Simulation summary

At the r²SCAN level, the Pr2NiSn6(130) surface (space group Cmmm, #65) (spin polarisation off) shows a specific surface energy of 0.82 J m-2.
According to r²SCAN, the tungsten dinitride(0001) surface (space group P6_3/mmc, #194) has a specific surface energy of 1.66 J m-2.
According to r²SCAN+rVV10, the GdW3(N3)24(10-10) surface (space group P3, #143) has a specific surface energy of 0.10 J m-2.
According to r²SCAN, the La2Tm3Ru2(100) surface (space group P-1, #2) has a specific surface energy of 0.88 J m-2.
According to r²SCAN, the (001) surface of YB2C2 (space group P4/mbm) has a specific surface energy of 1.77 J m-2.
According to r²SCAN, the SnSi9(211) surface (space group I-4, #82) (remark: may be polar) has a specific surface energy of 1.47 J m-2.
At the r²SCAN level, the cadmium orthosilicate(001) surface (space group Fddd, #70) shows a specific surface energy of 0.92 J m-2.
At the r²SCAN+rVV10 level, the YAl3Te6(20-21) surface (space group P-31c, #163) shows a specific surface energy of 0.38 J m-2.
At the r²SCAN+rVV10 level, the Cu2HfI6(100) surface (space group P2_1/c, #14) shows a specific surface energy of 0.09 J m-2.
At the r²SCAN+rVV10 level, the NiRhAs(110) surface (space group P4/nmm, #129) (spin polarisation off) shows a specific surface energy of 1.80 J m-2.
At the r²SCAN level, the GaAlO3(10-14) surface (space group R3c, #161) (remark: may be polar) shows a specific surface energy of 1.99 J m-2.
According to r²SCAN, the Mg2Ni3Pt(0001) surface (space group P6_3/mmc, #194) has a specific surface energy of 1.75 J m-2.
According to r²SCAN, the Os4HgSb12(310) surface (space group Im-3, #204) has a specific surface energy of 0.82 J m-2.
At the r²SCAN level, the hafnium carbodiimide(102) surface (space group P2_1/c, #14) shows a specific surface energy of 0.62 J m-2.
According to r²SCAN, the (100) face of CrO(PO4) (space group Pnma, #62) has a specific surface energy of 0.78 J m-2.
According to r²SCAN, the ZrFeCo(001) surface (space group Imma, #74) has a specific surface energy of 2.37 J m-2.